r2SCAN+rVV10 gives α-beryllium nitride a magnetic moment per atom of 0.00 μ_B/atom.